Simulation summary

r2SCAN+rVV10 run on K2GeSe3 (P-1), at 300 K finished: frequency below which heat is carried in 100 nm grains (50%) = 28 cm-1, frequency below which heat is carried in 100 nm grains (90%) = 110 cm-1
r2SCAN run on Nb2Ru3Ge2 (#160), evaluated at temperature T = 600 K finished: frequency below which heat is carried in 100 nm grains (50%) = 111 cm-1, frequency below which heat is carried in 100 nm grains (90%) = 207 cm-1